Simulation summary

Calculations on the reaction GeH2* → Ge* + H2(g) (elimination from an adsorbed fragment; the group's H leaves with one of its own H atoms) bridging neighbouring atoms of two dimers in one row (Ge and Ge) on otherwise clean Si(001)-(2×1) with a Ge top layer (2.36 nm² cell) with transition-state theory on r²SCAN+rVV10 (remark: not checked against measurements; other bonds change too; the surface rearranged as it relaxed) yield a log10 k (k in s⁻¹) at 400 °C of 4.9, a log10 k (k in s⁻¹) at 600 °C of 6.9, a log10 k (k in s⁻¹) at 800 °C of 8.1 and a log10 k (k in s⁻¹) at 1000 °C of 9.0.
Calculations on the reaction O-SiH2I* + H2O → O-SiH2(OH)* + HI (co-reactant's ligand exchange; following O-H* + SiH2I2 → O-SiH2I* + HI; the grafted Si is bonded to one O of the surface) on amorphous SiO2 with 4.1 OH per nm² (1.45 nm² cell) with transition-state theory on ωB97M-V//r²SCAN+rVV10 with a CCSD(T) cluster correction (remark: r2SCAN+rVV10 missed its lab check on barriers; one patch of a glass that a learned potential made) yield a log₁₀ of the first-order rate constant for reaction from the adsorbed state, in s⁻¹, at 300 °C of 4.3 and a log₁₀ of the first-order rate constant for reaction from the adsorbed state, in s⁻¹, at 400 °C of 5.3.
With transition-state theory on HSE06-D3(BJ)//r²SCAN+rVV10 with a CCSD(T) cluster correction, we obtain for the etch step (*Si)SiF3 + HF(g) + HF(g) → *SiH + HF(g) + SiF4(g) (HF breaking the last Si-Si back bond, with a second HF as the proton's relay; once the site has reacted with 2 HF) on H/Si(110) at a coverage of one H on every top-layer Si atom (1.25 nm² cell) (remark: r2SCAN+rVV10 missed its lab check on barriers) a base-10 logarithm of the first-order rate constant in s⁻¹ for reaction of the adsorbed reactant at 25 °C of -20.8, a base-10 logarithm of the first-order rate constant in s⁻¹ for reaction of the adsorbed reactant at 250 °C of -6.2 and a base-10 logarithm of the first-order rate constant in s⁻¹ for reaction of the adsorbed reactant at 600 °C of 1.7.